{"formula": "methylated a-SiO2 (SiOCH model) with 2.8 Si-CH3 and 1.4 OH per nm²", "case": "reaction [C4H9O3P]H* + RuCp2 → [C4H9O3P]Ru(C5H5)* + CpH (RuCp2 = bis(cyclopentadienyl)ruthenium) at a full inhibitor layer of butylphosphonic acid (bound by BuPO3H2 + OH* → PC4H10O3* + H2O; 0.7 per nm²), 1.45 nm² surface unit cell, gas-phase pressure of 10 Pa", "xc": "transition-state theory on rev-vdW-DF2//r²SCAN+rVV10", "remark": "not checked against measurements; one patch of a glass that a learned potential made; the slab may have a lower form; with estimated vibrations", "common logarithm of the net per-site reaction rate in s⁻¹ at 150 °C, competition from other reactions ignored": -16.5, "common logarithm of the net per-site reaction rate in s⁻¹ at 250 °C, competition from other reactions ignored": -13.4, "common logarithm of the net per-site reaction rate in s⁻¹ at 350 °C, competition from other reactions ignored": -11.3}